{"compound": "PN₂H", "space_group": "P2₁2₁2₁, #19", "method": "DFT (PBEsol)", "theoretical least direct gap [eV]": 4.77}